DFT results

Formula  Space group  Method  Computed bandgap energy [eV]  experiment
C9 Ca1 N18 Na12 Sr2  No. 164  HSE06  4.40  -
cubic BaZrO<sub>3</sub>  -  HSE06  4.69  band gap = 5.33 eV (cubic perovskite)
Co3 Mn3 Sb4 Te2  No. 164  r2SCAN  0.00  -
CdGeN2  Pna21  DD-RSH-CAM with spin-orbit coupling  2.49  -
Al1 Mg2 Na2 O12 P3  No. 5  HSE06  6.78  -
K4BaU3O12  Fmm2  DD-r2SCANH with spin-orbit coupling  4.41  -
B15 K1 N18  No. 6  HSE06  4.87  -
F2 N3 Ru1  No. 2  an optimally tuned hybrid with spin-orbit coupling  4.86  -
Hf1 S4 Se2 Sr2 Zr1  No. 14  r2SCANh  1.92  -
TiNb3O6  R-3  HSE06  1.36  -
Cd1 Ga4 N4 O1  No. 156  r2SCAN  1.17  -
In2 P4 Sn1 Zn1  No. 121  HSE06  1.46  -